{"formula": "MgCd2ZnTe4", "sg": "I-4", "case": "temperature: 300, mass of: Cd, mass: 24.3", "xc": "Boltzmann equation in r2SCAN+rVV10, with Cd's mass set to 24.3", "wave-like tunneling fraction of the lattice thermal conductivity at 300 K from the Boltzmann transport equation in r2SCAN with the mass of one element altered [%]": 1.21, "four-phonon scattering fraction for heat-carrying modes at 300 K from the Boltzmann transport equation with r2SCAN and an altered atomic mass for one element [%]": 23.1, "phonon mean free path at 50% cumulative lattice thermal conductivity at 300 K (BTE, r2SCAN, one element's mass changed) [nm]": 231.8, "κL along a at 300 K (BTE, r2SCAN, one element's mass modified) [W/m-K]": 8.43, "κl,b (300 K, BTE, r2SCAN, mass substitution on one element) [W/m-K]": 8.43, "phonon thermal conductivity in the c direction at 300 K from the BTE with r2SCAN force constants and one element assigned a different mass [W/m-K]": 7.95}